Simulation summary

crystal & system & method & remark & initial-state average ICOHP of the back bonds to N left unbroken, for surface Al that gains 1 added Cl neighbors [eV] & average Al-N back-bond ICOHP after surface modification (unbroken bonds, surface Al with 1 added Cl) [eV] \\
\hline
(0001) surface of AlN, three quarters of its topmost aluminum atoms capped by NH$_2$ and the remainder by NH$_3$, following adsorption of 4.0 HCl per square nanometer & 1.00 nm² slab cell & r2SCAN+rVV10 & from a provisional projection; the polar slab has an unscreened field & -5.56 & -5.65 \\